First-principles data

formula; symmetry; case; method; remark; electron affinity χ [eV]
PbO; Pnma; 2D sheet, 4-layer stack; r2SCAN+rVV10; -; 2.64
CdGa₄Sb₄S; R3m; (112̄0) slab, 8.6 Å slab; GGA-PBEsol; -; 3.96
AgBSe₂; -; V_Se⁰ (4-fold site) in a sheet, 32-site supercell; LDA; doubtful; 4.34
zinc-blende ZnPo; -; (110) slab, 6.7 Å slab; HSE; -; 3.52
HfZrS₂Se₂; Pm; 2D sheet, 1-layer-thick film; rVV10; -; 5.17
Zr₄SnSe₁₀; -; 2D sheet; GGA-PBEsol; -; 5.46
FrPbCO₃F; P6̄m2; (112̄0) slab, 8.1 Å slab; r²SCAN; -; 1.79
ScAsSe; Pnma; (001) slab, 4.5 Å slab; r²SCAN; -; 5.13
GaF3; -; (10-10) film, about 7 Å thick; GGA-PBEsol; -; 5.52
Pb₂SO₄F₂; C2/c; (001) slab, 16.4 Å slab; r²SCAN; -; 1.66
Hg₃SSe₂; Cc; (010) slab, 6.4 Å slab; GGA-PBEsol; -; 4.63
Cd₂ZnSeTe₂; I4̄m2; (100) slab, 6.6 Å slab; GGA-PBEsol; -; 3.84
HgSbAs; R3m; (112̄0) slab, 7.8 Å slab; HSE; -; 3.88
CaSe2O5; C2/c; (001) surface, 5.4 Å film; r²SCAN; -; 2.51
MgCdZnTe₃; Cm; (010) slab, 4.5 Å slab; HSE; -; 2.90
Fr₄RbBr₅; Immm; (010) slab, 7.3 Å slab; GGA-PBEsol; -; 1.58
Rb₂CaCl₂I₂; I4/mmm; (100) slab, 10.6 Å slab; HSE; -; 1.49
PbSe₂; I4/mcm; (100) slab, 12.8 Å slab; HISS+SOC; -; 4.85
MgAgP; F4̄3m; (110) slab, 10.7 Å slab; r²SCAN; -; 3.90
AuInTe₂; P2₁; (100) slab, 13.7 Å slab; r²SCAN; -; 4.68
Al2CO; I-42d; (110) surface, 4.7 Å film; rVV10; -; 4.57
BaBe₂N₂; I4/mcm; (101) slab, 9.3 Å slab; PBEsol+D3(BJ); -; 1.78
CsRbCd₂P₂; P3̄m1; (112̄0) slab, 11.0 Å slab; GGA-PBEsol; -; 2.83
CsTiSeS₂; P1̄; (110) slab, 10.3 Å slab; r²SCAN; -; 3.66
Sr₂AuBi; -; thin film exposing the (110) face, roughly 8 Å in thickness, outermost Bi sites occupied by Sb; HSE; -; 2.88
ZrSnS₄; Imma; (110) slab, 7.7 Å slab; optB88-vdW; -; 5.49
AgSbS; Pnma; (100) slab, 18.5 Å slab; r2SCAN+D3(BJ)-ATM; -; 4.39
BaMgGe; P2₁3; (110) slab, 5.1 Å slab; r²SCAN; -; 1.89
CaMnOS; Cmc2₁; (100) slab, 3.7 Å slab; HISS; "not the ground state; doubtful: the cells may differ in a second way, such as a distortion that only some of them made, so their differences needn't come from the stated change"; 1.98
K₂CdSiTe₄; -; thin film exposing the (100) face, thickness ≈ 13 Å, indices referred to the ordered cell, Se substituted for the outermost Te; TASK; -; 2.87
Sr₂ZnWO₆; I4/m; (100) slab, 5.5 Å slab; HSE; -; 1.36
Al₂GeS; I4̄2d; (110) slab, 7.9 Å slab; HSE; -; 4.01